First-principles data

ordered Mg0.5Zn0.5LaIn (space group Cmme, #67) by PBEsol (remark: doubtful: it relaxed to a cell whose proportions differ from the given one's by over 8%) => polycrystalline P-wave velocity 3.567 km/s, polycrystalline shear wave velocity 1.898 km/s, Debye temperature ΘD from the average sound velocity 211.5 K